a-In-Ga-O (cation ratio In:Ga = 1:2), Ga atom (bonded to 4 O; 3.18 Å from the defect) at interstitial H (charge +1; as a hydroxyl; nearest metals Ga at 2.5 Å, In at 2.9 Å, In at 2.9 Å, Ga at 3.0 Å and Ga at 3.2 Å) by DFT-r2SCAN (remark: such values missed their lab check; a learned potential made the glass; the structure isn't a minimum in HSE06; the sign means little, as η is near 1) -> ⁷¹Ga QCC (C_Q) 17.4 MHz, EFG asymmetry parameter η 0.91
first transition structure for solution-phase (water) oxidation of the Zn–S linkage of Zn(OH)(H2O)2–SH, a cluster model of ZnS, by H2O2, 3 further explicit waters, etchant at 1 mol/L, multistep oxidation; at this point: Zn-O forms and H transfer by ωB97M-V/SMD//B3LYP-D4 -> Wiberg bond order (WBO) of the zinc–sulfur bond to the leaving group 0.37, intrinsic atomic orbital (IAO) charge on the Zn center 1.47 e, intrinsic atomic orbital (IAO) charge of the departing sulfur -0.84 e, forming-bond Zn–O Wiberg index 0.06
a-In–Ga–Zn–O with cation ratio In:Ga:Zn = 3:2:1, O atom (bonded to 2 In and 1 Ga; to 2 In and 2 Ga without the defect; 3.64 Å from the defect) at interstitial H (charge -1; as a hydroxyl; nearest metals Ga at 2.5 Å, In at 2.7 Å, In at 2.9 Å, In at 2.9 Å and In at 3.0 Å) by DFT-r2SCAN (remark: not checked against measurements; a learned potential made the glass; it may ionize in a larger cell; metals trap two of the electrons, and in HSE06 such forms are almost never as stable as charge +1; includes a lasting rearrangement of the glass; without the cell's charged background, about 0.2 eV higher per unit of positive charge; with the core hole its sign may differ) -> initial-state O 1s core-level shift (CLS) from the mean O binding energy in the defect-free film 0.12 eV, O 1s binding energy shift in the initial-state approximation, relative to the same atom without the defect -0.62 eV
(100) facet of HfF4, ligand transfer F* + Zn(C2H5)2 → C2H5* + ZnF(C2H5), which hands C2H5 to a top Hf atom (originally bonded to 6 F), surface area of 1.52 nm² per cell by transition-state theory on HSE06-D3(BJ)//r2SCAN+rVV10 (remark: r2SCAN+rVV10 missed its lab check on barriers; a higher saddle may lie on the way; the barrier may be largely the molecule's release from another site; the products lie above the transition state) -> base-10 logarithm of the forward rate constant in s⁻¹ at 150 °C, with the adsorbed state as the initial state 10.0, base-10 logarithm of the forward rate constant in s⁻¹ at 250 °C, with the adsorbed state as the initial state 10.4, base-10 logarithm of the forward rate constant in s⁻¹ at 350 °C, with the adsorbed state as the initial state 10.6
extra H atom placed interstitially in amorphous In-Ga-Sn-Zn oxide with In:Ga:Sn:Zn = 2:1:1:2, number of atoms: 145, sample index: 4, Fermi level: CBM, reference: ½H2 by HISS (remark: a learned potential made the glass; not checked against measurements) -> defect formation energy at the lowest-energy site, q = +1 -0.99 eV, lowest formation energy over sites at charge -1, considering only hydride configurations at -1 0.29 eV, energy of formation at the most favourable site as a hydroxyl group with two neighbouring trapped electrons (charge -1) -0.20 eV
HN(CH3)2 adsorbed on the NiSi (010) facet terminated by nickel and silicon (b axis shortest, c axis longest) by rev-vdW-DF2 -> nearest-neighbour N_ads–Si_surf distance 2.00 Å, intra-adsorbate C–N bond length 1.49 Å
aqueous ScF2(H2O)-NHSc(OH)2(H2O) + HF + H3O⁺ reaction (Sc–N cleavage, ScN cluster model), 1 M pre-complexed etchant, +3 explicit H2O, new metal-ligand bond forms first by ωB97M-V/SMD//B3LYP-D4 (remark: this method missed its lab check; the metal has fewer neighbors than in many solids, so may react far more easily than its film; the metal may hold too few waters; ωB97M-V's barriers on metals are below measured ones; forms with a further bridge, which can be much lower, were left out) -> gas-phase electronic component of the free-energy barrier at 25 °C 134.7 kJ mol⁻¹, continuum solvation contribution to the Gibbs energy of activation at 25 °C -72.4 kJ mol⁻¹, zero-point energy contribution to the Gibbs free energy of activation at 25 °C -4.7 kJ mol⁻¹, thermal contribution to the activation enthalpy (excluding zero-point energy) at 25 °C -2.4 kJ mol⁻¹, entropy term (-TΔS) of the free energy barrier at 25 °C 3.9 kJ mol⁻¹
N on O's site near the interface of amorphous SiO2 on amorphous InGaZnO4, 0.3 Å into the amorphous SiO2 from interface 1, at a site bonded to 1 In + 1 Si + 1 Zn by DFT-HSE06 (remark: one site in one model; this method missed its lab check) -> 14N isotropic hyperfine interaction at the main spin-bearing atom, charge state +3 36.2 MHz
Al(dmap) adsorbed on Al/Cu-terminated η2-CuAl(001) (axes b < c < a), dmap: 1-dimethylamino-2-propoxide by optB88-vdW//rev-vdW-DF2 (remark: the same calculation in rev-vdW-DF2 missed its lab check) -> E_f [Al(s)/CH4(g)/H2O(g)/NH3(g)/H2(g) references] 1.72 eV
a Ge dangling bond (backed by two Si and one Ge) near the interface of SiO2 on relaxed Si0.5Ge0.5(001), 0.5 Å into the Si0.5Ge0.5 from interface 2, total charge 0, reaction: Ge-H + H2O → Ge-OH + H2 by DFT-HSE06 (remark: one path at one site in one model; not checked against measurements) -> reactant-state energy measured from the neutral passivated site and a gas-phase H2O molecule at infinite separation -0.04 eV, energy of the transition state with respect to a lone neutral passivated site and a free H2O molecule 2.20 eV
interstitial O near the a-Al2O3/a-In3GaZn2O8 interface, interface #1, 2.8 Å into a-In3GaZn2O8, bonds: In ×1, O ×1, Zn ×1 for charge +2 and Al ×1, In ×2, Zn ×1 for charge -2 by DFT-HSE06 (remark: one site in one model; the glass itself may hold the carrier; not converged with the cell's size; this method missed its lab check; includes rebonding) -> ΔQ = (Σ mi ΔR_i²)^½ between charge states +2 and +1 12.3 amu^½ Å
Ho-doped tetragonal (P42/nmc) ZrO2 with Ho on 12.5% of cation sites and compensating vacancies on 3.12% of O sites, stress-free, Zr28Ho4O62 SQS supercell, one configuration by DFT-PBEsol (remark: not checked against measurements) -> one third of the trace of the optical dielectric tensor 5.42